Simulation summary

Pd_6/α-cristobalite SiO₂(101), F coverage 4.9 per nm², lowest form found, unreacted with the surface | r²SCAN+rVV10 (remark: this method missed its lab check; an atom lies within the surface) | E_b/n relative to isolated adatoms (positive = attractive) 1.40 eV | detachment energy of one atom to an isolated adatom 2.04 eV
4-atom Pd cluster on the clean buckled-dimer Si(100)-p(2×2) surface, lowest form found, unreacted with the surface | DFT (PBEsol) (remark: the same calculation in r2SCAN+rVV10 missed its lab check; an atom lies within the surface; includes the cost of raising sunken adatoms to the surface; the intact adatom is only metastable; rests on an intact structure that is metastable against reacting with the surface; the flat form isn't level) | E_b/n relative to isolated adatoms (positive = attractive) 0.05 eV
Ta_3/β-Si₃N₄(101̄0) with surface NH₂ and NH densities of 4.5 and 4.5 nm⁻², respectively, lowest form found, unreacted with the surface | r²SCAN+rVV10 (remark: this method missed its lab check; rests on an intact structure that is metastable against reacting with the surface; the flat form isn't level) | E_b/n relative to isolated adatoms (positive = attractive) 2.56 eV | E_form per atom (vs. bulk metal) 3.83 eV | E_b = (E_slab + n E_atom − E_cluster/slab)/n 4.47 eV